Calculated properties

c-elemental silicon, complex formed by C in an interstitial position and a substitutional Sn dopant, charge +1, spin 1/2, about Cs symmetry, nucleus: Si with 4 Si at 2.33 to 2.36 Å, 3.39 Å from the atom with the most spin, mean of 2 alike by DD-PBE0 on HSE06 geometries (remark: sensitive to the k-mesh) → local spin population from Voronoi analysis 0.038 electrons